First-principles data

We ran revPBE on YScGaN3 (yttrium scandium gallium nitride) (space group P3m1, #156) (-1% [11-20] uniaxial strain) and found that its hole conductivity effective mass (directional harmonic mean) is 0.652 m₀.

We ran GGA-PBEsol on La2ZnTiO6 (lanthanum zinc titanium oxide) (space group Fm-3m, #225) (remark: doubtful) and found that its hole conductivity effective mass (directional harmonic mean) is 0.756 m₀.

We ran GGA-PBE on Ba2PbHf3O9 (space group P4/mmm) (remark: doubtful) and found that its hole conductivity effective mass (directional harmonic mean) is 1.633 m₀.

We ran GGA-PBEsol on Ga5Al3N8 (space group Cm) (+2% uniaxial strain along [001]) and found that its hole conductivity effective mass (directional harmonic mean) is 0.549 m₀, its energy difference ΔE with respect to the unstrained lattice is 3.491 meV atom⁻¹ and its uniaxial stress σ (positive in tension) is 5.185 GPa.

We ran GGA-PBEsol on ZnSnO3 (zinc tin oxide) (space group R32, #155) and found that its hole conductivity effective mass (directional harmonic mean) is 1.602 m₀.

When CdMnSeTe (space group R3m, #160) (ferromagnetic) is calculated with GGA-PBE, the hole conductivity effective mass (directional harmonic mean) is 0.138 m₀ and the largest atomic spin magnetic moment is 4.239 μB.

We ran GLLB-SC on Ga4B3P7 (space group Cm, #8) (-1.5% [001] uniaxial strain) and found that its hole conductivity effective mass (directional harmonic mean) is 0.282 m₀.

When BaSrTi2O6 (barium strontium titanium oxide) (space group Pm, #6) (biaxial ε_∥ = -1.2%, (001) plane) is calculated with GGA-PBE (remark: doubtful), the hole conductivity effective mass (directional harmonic mean) is 1.317 m₀.

When a sheet of GeSe (+3% biaxial strain in its plane) is calculated with r2SCAN+rVV10, the hole conductivity effective mass (directional harmonic mean) is 0.308 m₀.

When PbZnSiSe4 (space group I-4, #82) is calculated with r²SCAN, the hole conductivity effective mass (directional harmonic mean) is 0.765 m₀.

When Na2TeO3 (space group Pma2, #28) is calculated with GGA-PBE, the hole conductivity effective mass (directional harmonic mean) is 1.797 m₀.

We ran GGA-PBEsol on KSrCO3F (space group P-6m2, #187) (ε = +1.5% along [0001], all other strain components zero) (remark: doubtful) and found that its hole conductivity effective mass (directional harmonic mean) is 1.794 m₀.

When PbFe2HfO6 (lead iron hafnium oxide) (space group R3, #146) is calculated with mBJ (remark: doubtful), the hole conductivity effective mass (directional harmonic mean) is 2.496 m₀.

We ran GGA-PBEsol on elpasolite Rb2KInF6 (ε_biax = +3.6% in the (001) plane, all other strains zero) and found that its hole conductivity effective mass (directional harmonic mean) is 2.400 m₀, its energy difference ΔE with respect to the unstrained lattice is 10.47 meV atom⁻¹ and its direction-averaged in-plane stress σ_ip (positive for tension) is 2.580 GPa.

When shcherbinaite (V2O5) (ε_biax = +3% in the (100) plane, all other strains zero) is calculated with DFT-LDA (remark: doubtful: it relaxed to a cell whose proportions differ from the given one's by over 8%), the hole conductivity effective mass (directional harmonic mean) is 2.038 m₀, the energy difference ΔE with respect to the unstrained lattice is 14.04 meV atom⁻¹ and the direction-averaged in-plane stress σ_ip (positive for tension) is 6.212 GPa.

When Na4SnS4 (sodium tin sulfide) (space group P-42_1c, #114) is calculated with GGA-PBE, the hole conductivity effective mass (directional harmonic mean) is 1.076 m₀.

We ran mBJ on MgZnO2 (magnesium zinc oxide) (space group R-3m, #166) (biaxial ε_∥ = +2%, (0001) plane) (remark: doubtful) and found that its hole conductivity effective mass (directional harmonic mean) is 1.540 m₀.

We ran GLLB-SC on alpha-PbF2 (biaxial ε_∥ = +1.2%, (001) plane) and found that its hole conductivity effective mass (directional harmonic mean) is 1.786 m₀.

When AgNO2 (space group Imm2, #44) is calculated with DFT-LDA, the hole conductivity effective mass (directional harmonic mean) is 1.294 m₀.

We ran DFT-LDA on Bi4S3Te3 (space group Cm) and found that its hole conductivity effective mass (directional harmonic mean) is 0.341 m₀.

When LaYO3 (lanthanum yttrium oxide) (space group P3m1, #156) (biaxial ε_∥ = +4.5%, (10-10) plane) is calculated with mBJ (remark: doubtful), the hole conductivity effective mass (directional harmonic mean) is 2.381 m₀.

We ran DFT-LDA on Tl2TeCl6 (space group Fm-3m) (remark: doubtful) and found that its hole conductivity effective mass (directional harmonic mean) is 5.862 m₀.

We ran r²SCAN on SiGe (space group P-3m1, #164) (-4.5% [0001] uniaxial strain) and found that its hole conductivity effective mass (directional harmonic mean) is 0.245 m₀, its energy difference ΔE with respect to the unstrained lattice is 27.34 meV atom⁻¹ and its uniaxial stress σ (positive in tension) is -9.082 GPa.

We ran r²SCAN on Hf2ZrSiO8 (space group P2, #3) (remark: doubtful) and found that its hole conductivity effective mass (directional harmonic mean) is 3.074 m₀.